| formula | symmetry | method | result |
|---|---|---|---|
| ScFe2Pd9 | P4/mmm | r²SCAN | average net Bader charge per Sc atom 1.66 e; average net Bader charge per Fe atom 0.84 e; average net Bader charge per Pd atom -0.37 e |
| Ti₃PtBe₈ | #160 | r²SCAN | net spin moment 0.00 μ_B/atom |
| La₅Rh₃Al₂ | #199 | r²SCAN | La 5d PDOS at EF (states/eV/La atom) 1.08; La 4f PDOS at EF (states/eV/La atom) 0.12; Rh 4d PDOS at EF (states/eV/Rh atom) 0.38; Al 3p PDOS at EF (states/eV/Al atom) 0.68 |
| BaIr₂Ga₂ | #70 | r²SCAN | lightness (L*) 75; CIELAB a* 0.00; CIELAB yellow-blue coordinate b* 0.00; C* (CIELAB color) 0.00 |
| Fe₂Se₃ | #12 | r²SCAN | heat of formation -0.29 eV per atom |
| C₂H₈N₄O₆Zn | #2 | r2SCAN+rVV10 | stiffness matrix element C44 17.2 GPa; stiffness matrix element C55 12.7 GPa; stiffness matrix element C66 9.1 GPa; stiffness matrix element C14 -3.4 GPa; stiffness matrix element C15 -14.9 GPa; stiffness matrix element C16 9.3 GPa |
| C₁₀H₁₀Br₂Cl₆N₂Sn | #14 | r2SCAN+rVV10 | electron effective mass at 4° from c* 1.4 m₀; electron mass 4° off the a-axis 2.6 m₀; me* along b 4.6 m₀ |
| HfNbMo₄ | #65 | r²SCAN | stiffness matrix element C44 84.9 GPa; stiffness matrix element C55 144 GPa; stiffness matrix element C66 87.2 GPa |
| HfPtGa₂ | #63 | r²SCAN | interband contribution to ε2 at 0.5 eV 26; interband contribution to ε2 at 0.75 eV 18; interband contribution to ε2 at 1 eV 20; interband contribution to ε2 at 1.25 eV 22; interband contribution to ε2 at 1.5 eV 30; interband contribution to ε2 at 2 eV 21 |
| C₄H₅N₉Zn | #14 | r2SCAN+rVV10 | electron effective mass 6.60 m₀ |
| CrNb4C2S4 | P2/m | r²SCAN | net spin moment 0.00 μ_B/atom |
| Ca₂MgIr₄P₃ | #115 | r²SCAN | computed band gap including spin-orbit coupling 0.00 eV |
| TmAlCO | #186 | r²SCAN | volume per atom 12.8 Å³ per atom |
| Na2US3 | C2/m | r²SCAN | 6d-projected electron count per U site in the occupied bands 2.4; 5f-projected electron count per U site in the occupied bands 2.9; centre of gravity of the occupied U 5f states with respect to the Fermi energy -1.21 eV; 3p-projected electron count per S site in the occupied bands 4.7; centre of gravity of the occupied S 3p states with respect to the Fermi energy -3.14 eV |
| RbCaCrO₄ | #11 | r2SCAN+U shifted to the HSE06 gap | static index of refraction (electronic only) 1.78; optical permittivity ε_opt 3.17; refractive index n (λ = 589 nm) 1.83; optical anisotropy Δn in the long-wavelength limit 0.063; optical birefringence at 589 nm 0.054; energy at which direct absorption first reaches 1 per micrometre 2.49 eV |
| Tl₃Cr₂UTe₆ | #12 | r2SCAN+rVV10 | net spin moment 0.75 μ_B/atom |